high-temperature hexagonal barium monoaluminate; r²SCAN+U ΔSCF; Stokes shift of the Eu²⁺ emission 0.60 eV